Simulation summary

Q: What does rev-vdW-DF2 give for hydrogen transfer from adsorbed SiH2Br to the Si-terminated HfSi(210) surface (b < c < a setting) to form adsorbed SiHBr?
A: The breaking Si-H bond distance at the TS is 2.01 angstrom, the magnitude of the imaginary vibrational wavenumber at the saddle point, slab kept rigid is 765 cm^-1, the net adsorbate charge at the transition state from Bader analysis is -0.71 e and the ZPE correction to the forward barrier is -0.07 eV.

Task: estimate the rev-vdW-DF2 result for the Mo3Si(110) surface reaction SiHI2* → SiI2* + H* (Si-terminated slab, 11.8 at./nm² of preadsorbed Si) (lateral cell area: 1.35 nm²).
Answer: breaking Si-H bond distance at the TS 1.71 angstrom, magnitude of the imaginary vibrational wavenumber at the saddle point, slab kept rigid 43 cm^-1, net adsorbate charge at the transition state from Bader analysis -0.39 e and ZPE correction to the forward barrier -0.08 eV